First-principles data

harmonic transition-state theory on RPBE//rev-vdW-DF2 gives PFO(a) → PO(a) + F(a) on the Rh(100) facet a log10 k_fwd (s⁻¹) at 200 °C of 3.6, a log10 k_fwd (s⁻¹) at 300 °C of 5.3, a log10 k_fwd (s⁻¹) at 400 °C of 6.5 and a log10 of the reverse rate coefficient in s⁻¹ per surface site at 300 °C, for unit coverages of the reacting species of 3.7.

harmonic transition-state theory on RPBE//rev-vdW-DF2 gives the reaction Si(CH3)2(N(C(CH3)(NCH(CH3)2))(CH(CH3)2))* → Si(CH3)(N(C(CH3)(NCH(CH3)2))(CH(CH3)2))* + CH3* on Co(0001) a log10 k_fwd (s⁻¹) at 200 °C of -1.7, a log10 k_fwd (s⁻¹) at 300 °C of 0.7, a log10 k_fwd (s⁻¹) at 400 °C of 2.4 and a log10 of the reverse rate coefficient in s⁻¹ per surface site at 300 °C, for unit coverages of the reacting species of -1.9.

harmonic transition-state theory on r2SCAN+rVV10//rev-vdW-DF2 gives the reaction CH3* → CH2* + H* on Ni-terminated δ-Ni2Si(100) (axes b < a < c) precovered with 7.6 CH3 per nm² (1.05 nm² cell) (remark: the same calculation in rev-vdW-DF2 missed its lab check on clean surfaces' barriers; the layer rearranges into a higher form than its reference, and a lower one may exist; the search may have missed a lower arrangement of the layer) a log10 k_fwd (s⁻¹) at 200 °C of 7.5, a log10 k_fwd (s⁻¹) at 300 °C of 8.5, a log10 k_fwd (s⁻¹) at 400 °C of 9.2 and a log10 of the reverse rate coefficient in s⁻¹ per surface site at 300 °C, for unit coverages of the reacting species of 9.9.

harmonic transition-state theory on optB88-vdW//rev-vdW-DF2 gives the reaction Al(CH3)I* → AlI* + CH3* on Al/Cu-terminated η2-CuAl(001) (axes b < c < a) (remark: the same calculation in rev-vdW-DF2 missed its lab check on barriers) a log10 k_fwd (s⁻¹) at 200 °C of 5.6, a log10 k_fwd (s⁻¹) at 300 °C of 6.7, a log10 k_fwd (s⁻¹) at 400 °C of 7.5 and a log10 of the reverse rate coefficient in s⁻¹ per surface site at 300 °C, for unit coverages of the reacting species of 6.1.

harmonic transition-state theory on rev-vdW-DF2 predicts that the reaction HCHO* → CH2* + O* on Ru(0001) precovered with 2.5 acac per nm² (1.59 nm² cell, acac: acetylacetonate) (remark: this method missed its lab check on clean surfaces' barriers; the barrier may be too high, as the path starts above the reactants' lowest state) has a log10 k_fwd (s⁻¹) at 200 °C of 4.0, a log10 k_fwd (s⁻¹) at 300 °C of 5.6, a log10 k_fwd (s⁻¹) at 400 °C of 6.7 and a log10 of the reverse rate coefficient in s⁻¹ per surface site at 300 °C, for unit coverages of the reacting species of -3.6.

harmonic transition-state theory on optB88-vdW//rev-vdW-DF2 predicts that elimination of one CH3CH(CH2)CH3 ligand from surface-bound Al(CH3CH(CH2)CH3)2(ethylcyclopentadienyl), leaving Al(CH3CH(CH2)CH3)(ethylcyclopentadienyl)* and CH3CH(CH2)CH3* on the Al-terminated (100) face of RuAl (remark: the same calculation in rev-vdW-DF2 missed its lab check on barriers; an adsorbate's ring lies on the surface, and has nearly left its metal) has a log10 k_fwd (s⁻¹) at 200 °C of 6.2, a log10 k_fwd (s⁻¹) at 300 °C of 7.1 and a log10 k_fwd (s⁻¹) at 400 °C of 7.8.

harmonic transition-state theory on optB88-vdW//rev-vdW-DF2 predicts that the dissociation of Si2Cl6* into SiCl2SiCl3* and Cl* on the Si-terminated C54 TiSi2(111) surface precovered with 13.2 F atoms/nm² (1.36 nm² cell) (remark: the same calculation in rev-vdW-DF2 missed its lab check on clean surfaces' barriers; the surface itself rearranges; the layer rearranges into a lower form than its reference; the layer has a lower arrangement that the search missed; counts from the reactant's rearranged layer; the top may be too high, as its layer is in a higher form than the reactant's; the search may have missed a lower arrangement of the layer; may include a further rebuilding of the surface; the layer is metastable; the barrier may be too low, as DFT didn't follow the whole path; may be too fast, as any rise to the separated fragments isn't counted) has a log10 k_fwd (s⁻¹) at 200 °C of 0.2, a log10 k_fwd (s⁻¹) at 300 °C of 2.4 and a log10 k_fwd (s⁻¹) at 400 °C of 4.1.

harmonic transition-state theory on RPBE//rev-vdW-DF2 predicts that the reaction Al(hfac)(CH3)* → Al(CH3)* + hfac* on Al/Cu-terminated θ-CuAl2(101) (hfac: hexafluoroacetylacetonate) (remark: the saddle has no imaginary mode on a rigid slab) has a log10 k_fwd (s⁻¹) at 200 °C of 0.4, a log10 k_fwd (s⁻¹) at 300 °C of 2.7 and a log10 k_fwd (s⁻¹) at 400 °C of 4.3.

harmonic transition-state theory on rev-vdW-DF2 gives the reaction Al(C2H5)(acac)* → Al(acac)* + C2H5* on Al-terminated Ni2Al3(10-11) (acac: acetylacetonate) (remark: this method missed its lab check on barriers; the saddle has no imaginary mode on a rigid slab) a log10 k_fwd (s⁻¹) at 200 °C of 3.6, a log10 k_fwd (s⁻¹) at 300 °C of 5.0, a log10 k_fwd (s⁻¹) at 400 °C of 5.9 and a log10 of the reverse rate coefficient in s⁻¹ per surface site at 300 °C, for unit coverages of the reacting species of 7.0.

harmonic transition-state theory on RPBE//rev-vdW-DF2 gives the dissociation of adsorbed Si2Cl6 into adsorbed SiCl2SiCl3 and Cl on CO-precovered Co/Si-terminated CoSi(100) (3.4 CO/nm²) (1.17 nm² cell) (remark: may be too fast, as any rise to the separated fragments isn't counted; the reactant is unbound in this method, so this means little) a log10 k_fwd (s⁻¹) at 200 °C of 11.8, a log10 k_fwd (s⁻¹) at 300 °C of 11.9 and a log10 k_fwd (s⁻¹) at 400 °C of 12.0.

harmonic transition-state theory on RPBE//rev-vdW-DF2 gives detachment of CH3C(O)CHC(CH2)O from the Ir adatom of Ir(CH3C(O)CHC(CH2)O)* on Ir(100), with CH3C(O)CHC(CH2)O remaining on the surface (remark: the barrier may be too low, as DFT didn't follow the whole path) a log10 k_fwd (s⁻¹) at 200 °C of 5.0, a log10 k_fwd (s⁻¹) at 300 °C of 6.3, a log10 k_fwd (s⁻¹) at 400 °C of 7.3 and a log10 of the reverse rate coefficient in s⁻¹ per surface site at 300 °C, for unit coverages of the reacting species of 9.4.

harmonic transition-state theory on r2SCAN+rVV10//rev-vdW-DF2 predicts that the reaction SiHCl3* → SiCl3* + H* on Si-terminated NbSi2(10-12) precovered with 7.8 CH3 per nm² (1.53 nm² cell) (remark: the same calculation in rev-vdW-DF2 missed its lab check on clean surfaces' barriers; the surface itself rearranges; the layer rearranges into a higher form than its reference, and a lower one may exist; may include a further rebuilding of the surface; the saddle is mainly another motion than the bond's breaking; may be too fast, as any rise to the separated fragments isn't counted) has a log10 k_fwd (s⁻¹) at 200 °C of -1.1, a log10 k_fwd (s⁻¹) at 300 °C of 1.2, a log10 k_fwd (s⁻¹) at 400 °C of 2.7 and a log10(s_r) at 300 °C, with s_r the reactive sticking coefficient without blocking by the layer of -12.4.

harmonic transition-state theory on r2SCAN+rVV10//rev-vdW-DF2 gives the reaction SiH3N(CH3)2* → SiH2N(CH3)2* + H* on Si-terminated Mo3Si(110) precovered with 16.3 O per nm² (1.35 nm² cell) (remark: the same calculation in rev-vdW-DF2 missed its lab check on clean surfaces' barriers; the surface itself rearranges; the layer rearranges into a lower form than its reference; it may split as it lands; counts from the reactant's rearranged layer; the top may be too high, as its layer is in a higher form than the reactant's; the search may have missed a lower arrangement of the layer; may include a further rebuilding of the surface; may be too fast, as any rise to the separated fragments isn't counted) a log10 k_fwd (s⁻¹) at 200 °C of -0.5, a log10 k_fwd (s⁻¹) at 300 °C of 1.9 and a log10 k_fwd (s⁻¹) at 400 °C of 3.6.

harmonic transition-state theory on optB88-vdW//rev-vdW-DF2 predicts that the elementary step SiF2N(CH3)2* → N(CH3)2* + SiF2* over (Ni,Si)-terminated NiSi(010) indexed with b < a < c (remark: the same calculation in rev-vdW-DF2 missed its lab check on barriers) has a log10 k_fwd (s⁻¹) at 200 °C of 6.2, a log10 k_fwd (s⁻¹) at 300 °C of 7.4, a log10 k_fwd (s⁻¹) at 400 °C of 8.2 and a log10 of the reverse rate coefficient in s⁻¹ per surface site at 300 °C, for unit coverages of the reacting species of 7.7.

harmonic transition-state theory on optB88-vdW//rev-vdW-DF2 predicts that the reaction SiCl4* → SiCl3* + Cl* on Si-terminated PtSi(011) (axes b < a < c) precovered with 3.8 CH2CHCH2 per nm² (1.58 nm² cell) (remark: the same calculation in rev-vdW-DF2 missed its lab check on clean surfaces' barriers; the barrier may be too high, as the path starts above the reactants' lowest state; the barrier may be too low, as DFT didn't follow the whole path; may be too fast, as any rise to the separated fragments isn't counted) has a log10 k_fwd (s⁻¹) at 200 °C of 0.7, a log10 k_fwd (s⁻¹) at 300 °C of 2.9, a log10 k_fwd (s⁻¹) at 400 °C of 4.5 and a log10(s_r) at 300 °C, with s_r the reactive sticking coefficient without blocking by the layer of -7.4.

harmonic transition-state theory on r2SCAN+rVV10//rev-vdW-DF2 predicts that the reaction MoO(HCl)(NH2)Cl3* → MoO(NH2)Cl3* + HCl* on Mo/N-terminated β-Mo2N(001) (remark: the same calculation in rev-vdW-DF2 missed its lab check on barriers; only an estimate, as no saddle converged) has a log10 k_fwd (s⁻¹) at 200 °C of 9.1, a log10 k_fwd (s⁻¹) at 300 °C of 9.7, a log10 k_fwd (s⁻¹) at 400 °C of 10.1 and a log10 of the reverse rate coefficient in s⁻¹ per surface site at 300 °C, for unit coverages of the reacting species of -8.9.